At the GGA-PBEsol level, Zn/Ta co-substituted anatase TiO₂ with 2 Zn and 4 Ta on the Ti sublattice per 12 f.u. (lowest-energy configuration found, relaxed to zero stress, space group P1̄, parent anatase axes with a ≤ b, single domain at 0 K and constant strain) (remark: the same calculation in r2SCAN+rVV10 missed its lab check) shows a mean static permittivity of 35.5, a static permittivity along a of 38.6, a static permittivity along b of 44.6 and a static permittivity along c of 23.2.
According to r²SCAN with HSE06 band edges, an interstitial B atom in α-quartz SiO₂ (remark: a lower state may be missing; a further charge may be stable) has a highest stable charge of 3 e and a lowest stable charge of -2 e.
According to GGA-PBEsol, Ti on Hf's site in a stack of amorphous HfO2 and amorphous SiO2 between TiN(001) electrodes with 1.7 more O per nm² (at interface 1 (electrode/amorphous HfO₂), 2.1 Å from the electrode's outer plane, bonded to 1 N and 6 O, 8.6×10¹³ per cm²) (remark: one site in one model) has a number of Bader electrons that the electrode gains from the defect of -0.17 and a Bader charge of the Ti atom of 2.04 e.
At the r²SCAN level, wurtzite GaN containing 41.7 at.% scandium relative to total cations ((0001) epitaxial film, biaxial strain of -1%, alloy modelled by one Ga₂₈Sc₂₀N₄₈ SQS, spatially uniform P reversal passing through hexagonal BN-like layers) (remark: not checked against measurements) shows a switching barrier of 325.8 meV per formula unit and an energy of the reversed state relative to the start, with the dopants left in place of -1.4 meV per formula unit.